Simulation summary

## GaN, Pt at the Ga position, charge 0, spin 3/2, about C3v symmetry, nucleus: Ga with 4 N at 1.94 to 1.95 Å, 3.22 Å from the atom with the most spin, mean of 3 alike
hybrid DFT (HSE06) results
remark: the isotropic part lacks core polarization
⁶⁹Ga isotropic hyperfine coupling: -3.24 MHz
b(⁶⁹Ga) (axial hf term, A∥ = a + 2b): 0.78 MHz